First-principles data

[r2SCAN] Mo2Si (molybdenum silicide) in P-31m, no. 162, -0.75% biaxial strain parallel to (0001): lattice parameter a = 5.820 angstrom, lattice parameter c = 5.377 angstrom, density ρ = 6.949 g cm⁻³, mean nearest-neighbor separation = 2.411 angstrom, smallest first-neighbour distance of silicon = 2.470 angstrom, largest Si–ligand distance in the first coordination shell = 2.471 angstrom
[mBEEF] Hf2ZrPbO8 in P-42m: m_e* = 0.98 mₑ
[HSE06] Pb3SrTa2S9 (lead strontium tantalum sulfide) in P-3m1, no. 164: computed lowest direct bandgap = 1.427 eV
[SevenNet-l3i5+D3(BJ) (machine-learned potential)] CO2 in P42/mnm, no. 136, at a pressure of 4 GPa: lowest optical phonon frequency at Γ (imaginary shown as negative) = 99.87 1/cm